Simulation summary

an O vacancy with 2 N in place of 2 O beside it near the interface of amorphous SiO2 on amorphous InGaZnO4 (model 2), 0.5 Å into the amorphous InGaZnO4 from interface 2; HISS (remark: one site in one model; the defect moves or rebonds away from this site; a lower structure may be missing; includes a wider rearrangement of the stack; an unsure charge correction; not checked against measurements); passivation reaction energy (negative if exothermic) exchanging atoms with N2 molecules and O2 molecules (Fermi level at mid-gap of amorphous InGaZnO4): 6.47 eV
an O vacancy with 2 N in place of 2 O beside it near the interface of amorphous Al2O3 on amorphous InGaZnO4, 0.7 Å into the amorphous InGaZnO4 from interface 2; HISS (remark: one site in one model; a lower structure may be missing; includes a wider rearrangement of the stack; an unsure charge correction; not checked against measurements); passivation reaction energy (negative if exothermic) exchanging atoms with N2 molecules and O2 molecules (Fermi level at mid-gap of amorphous InGaZnO4): 5.69 eV
O vacancy with 2 neighboring O replaced by 2 N, near the a-HfO2/a-In3GaZn2O8 interface, 0.1 Å deep in a-HfO2, measured from interface 1; HSE06 (remark: one site in one model; a lower structure may be missing; the defect moves or rebonds away from this site; an unsure charge correction; not checked against measurements); passivation reaction energy (negative if exothermic) exchanging atoms with N2 molecules and O2 molecules (Fermi level at mid-gap of amorphous In3GaZn2O8): 6.90 eV
O vacancy with 2 neighboring O replaced by 2 N, near the a-HfO2/a-In2O3 interface, 5.4 Å deep in a-HfO2, measured from interface 1; r²SCAN (remark: one site in one model; a nearby site is lower; a lower state of another sort isn't counted; a lower structure may be missing; the defect moves or rebonds away from this site; includes a wider rearrangement of the stack; an unsure charge correction; not checked against measurements); passivation reaction energy (negative if exothermic) exchanging atoms with N2 molecules and O2 molecules (Fermi level at mid-gap of amorphous In2O3): 5.53 eV
an O vacancy with 2 N in place of 2 O beside it near the interface of amorphous Al2O3 on bixbyite In2O3(001), 0.1 Å into the amorphous Al2O3 from interface 1; r²SCAN (remark: one site in one model; a nearby site is lower; a lower state of another sort isn't counted; a lower structure may be missing; includes a wider rearrangement of the stack; not checked against measurements); passivation reaction energy (negative if exothermic) exchanging atoms with N2 molecules and O2 molecules (Fermi level at mid-gap of bixbyite In2O3): 8.47 eV